r2SCAN+rVV10 run on R-3m RbNdSe2(10-14) on R-3c Al2O3(11-23) finished: work of separation per unit area = 1.39 J/m², shortest interatomic distance across the interface = 2.36 angstrom, interfacial dipole energy = -0.382 eV